## Al3MoNb12 [Pmmm, #47], neutral niobium vacancy (site 1 of 5), supercell size: 32 atoms
r²SCAN results
average displacement of first-nearest-neighbor atoms away from the defect site: -0.023 Å
maximum atomic displacement in the host lattice: 0.386 Å

## Fe8GaHf3 [Cm, #8], neutral iron-on-hafnium antisite defect (next to 12 Fe, 3 Ga and 1 Hf), 36-atom supercell, elemental reference states
r²SCAN results
remark: doubtful
defect formation enthalpy ΔHf: 1.44 eV

## pyroxene-type BiGaO3, zinc substituting for bismuth, substitution level 1/8
GGA-PBEsol results
remark: doubtful: the moment doesn't fit the electron count, so bands are partly filled on this k-mesh
net spin magnetization integrated over the cell: 0.551 Bohr magnetons
largest on-site spin moment: 0.032 Bohr magnetons

## S2Sn [Fm-3m, #225]
r²SCAN results
average volume per atom: 22.2 Å³/atom

## Co2Hf5Zr [Cm, #8]
DFT-LDA results
remark: doubtful: it includes the strain energy of another functional's geometry
E_form: -0.24 eV/atom

## (0001) MgPd4Sn2 surface [R-3m, #166], 21.7 Å thick layer
r²SCAN results
work function Φ: 4.34 eV

## (100) orthorhombic InLiS2 surface, 6.9 Å thick layer
MVS results
EA: 3.64 eV

## Ti2WMn3 [P4/mmm], Fe substituting for Mn (8-fold site), 16.7% Fe
MS0 results
remark: doubtful: the average over energy may be far from the value at the Fermi level itself, and can even change the other way
N(E) within ~0.4 eV of EF: 0.358 states/eV per atom

## CHf2N3Zr2 [P3m1, #156], tin substituting for zirconium (next to 6 N), substitution level 1/8
r²SCAN results
N(E) within ~0.4 eV of EF: 0.274 states/eV per atom

## (001) O3Rb surface [P21/c, #14], 3.7 Å thick layer
EV93 results
ionization potential: 3.57 eV

## P4RuSi4 [P1, #1], lead substituting for phosphorus (site 2 of 4), substitution level 1/16
AK13 results
net spin magnetization integrated over the cell: 0.999 Bohr magnetons
largest on-site spin moment: 0.197 Bohr magnetons

## GeSiC [Cm], B substituting for C (site 1 of 2), 1 in 12
r²SCAN results
N(E) within ~0.4 eV of EF: 0.088 states/eV per atom

## K2ScRuO6 [Fm-3m], Ca substituting for Sc, 1 in 4
PBEsol+DMFT results
largest paramagnetic-state d-shell local moment at long times: 0.354 Bohr magnetons
maximum instantaneous local moment of a d shell: 1.730 Bohr magnetons

## Ir4Mo5Rh [P4/mmm, #123]
GGA-PBEsol results
remark: without LO-TO splitting
top zone-centre optical mode: 251 1/cm

## ScCr2AlO6 [R3], neutral Li interstitial, 40-atom cell, from the pure elements
r²SCAN results
defect formation enthalpy ΔHf: 0.43 eV

## Ag2Cu [P3m1, #156], lithium substituting for silver (site 6 of 6), substitution level 1/24
GGA-PBEsol results
N(E) within ~0.4 eV of EF: 0.274 states/eV per atom

## C2SiTa [P-4m2, #115], zirconium substituting for tantalum, substitution level 1/8
HSE results
remark: doubtful: it includes the strain energy of another functional's geometry
ΔE_sub: -0.45 eV

## PbSn4Se5 [C2/m]
HSE results
calculated E_LUMO − E_HOMO: 0.035 eV

## K2PdS2 [Cmc21, #36]
HSE results
E_form: -1.04 eV/atom

## chalcopyrite GaInSb2, aluminum substituting for indium, substitution level 1/8
PET-OMat-S (machine-learned potential) results
ΔE_sub: -0.02 eV

## As5Ga6Sb [Pm, #6]
HSE results
calculated width of the largest electronic gap close to EF: 0.744 eV
calculated E_LUMO − E_HOMO: 0.744 eV

## (110) Pt8Sn surface [I4/mmm, #139], 11.8 Å thick layer
r²SCAN results
mean NN distance: 2.753 Å
z_max − z_min of the slab's atomic positions: 9.811 Å
separation of the closest pair of atoms: 2.728 Å

## Ba2InSbSe5 [P21, #4], sulfur substituting for selenium (next to 1 In and 2 Sb), substitution level 1/20
BEEF-vdW results
remark: doubtful: it includes the strain energy of another functional's geometry
ΔE_sub: -0.19 eV

## Ag3BaIn [I4mm, #107]
r²SCAN results
average volume per atom: 26.2 Å³/atom